| crystal | case | theory | remark | initial-state O 1s core-level shift (CLS) from the mean O binding energy in the defect-free film [eV] | O 1s binding energy shift in the initial-state approximation, relative to the same atom without the defect [eV] |
|---|---|---|---|---|---|
| low-density a-InGaZnO₄ model with ρ = 5.24 g·cm⁻³ | O atom (bonded to 2 Ga and 1 Zn; 3.83 Å from the defect) at interstitial H (charge -1; as H on metal; nearest metals Zn at 1.6 Å, Zn at 1.8 Å, Zn at 3.3 Å, Ga at 3.4 Å and Ga at 3.7 Å) | DFT (r2SCAN) | not checked against measurements; a learned potential made the glass; usually not the lowest form at this charge; without the cell's charged background, about 0.2 eV higher per unit of positive charge; with the core hole its sign may differ | 0.22 | 0.09 |